{"formula": "4H-silicon carbide", "case": "complex of a missing Si atom and a P substitutional on Si, on the hexagonal site of Si and the quasi-cubic site of Si, net spin 3 μB at charge 0 and 2 μB at charge -1, in a metastable form at charge 0", "xc": "HISS", "configuration coordinate displacement ΔQ for the 0/-1 transition [amu^½ Å]": 0.85, "maximum ionic displacement between the 0 and -1 charge states [Å]": 0.10}
{"formula": "InGaZnO4", "sg": "P2/m", "case": "W on In's site next to a vacancy of Ga, with its cations ordered, on the In site with 6 O neighbours at a mean 2.19 Å, net spin 2 μB at charge +2 and 1 μB at charge +1", "xc": "r2SCAN", "remark": "one charge would lose its carrier to a band", "configuration coordinate displacement ΔQ for the +2/+1 transition [amu^½ Å]": 2.09, "maximum ionic displacement between the +2 and +1 charge states [Å]": 0.17}
{"formula": "diamond cubic Si", "sg": "Fd-3m", "case": "Pt on Si's site next to interstitial Li, net spin 0 μB at charge +1 and 1 μB at charge 0", "xc": "HISS", "remark": "the spin is unsure", "configuration coordinate displacement ΔQ for the +1/0 transition [amu^½ Å]": 1.56, "maximum ionic displacement between the +1 and 0 charge states [Å]": 0.09}
{"formula": "low quartz (silica)", "case": "complex of a Sn substitutional on Si and a Ge substitutional on Si, net spin 0 μB at charge 0 and 1 μB at charge -1", "xc": "r2SCAN", "remark": "the same atoms are lower as another defect", "configuration coordinate displacement ΔQ for the 0/-1 transition [amu^½ Å]": 5.75, "maximum ionic displacement between the 0 and -1 charge states [Å]": 0.63}